The point defect H_i^0 in NaCl-type YAs (32-atom supercell) was studied in PBEsol, where its density of states within about 0.4 eV of the Fermi level equals 0.141 states/eV per atom.
Within revPBE, the LiInAsCl(11-20) surface (R3m, #160) (t_film = 4.2 Å) is found to have a surface energy of 0.3 J/m2.
CuAgI2 (P-4m2) was studied in WC, where its highest zone-centre vibration of the computed cell equals 160.6 cm⁻¹.
A sheet of W4Te3S5 was studied in PBEsol, where its density of states within about 0.4 eV of the Fermi level equals 0.236 states/eV per atom and its energy of mixing from WTe2 and WS2 as such sheets equals -47.39 meV/atom.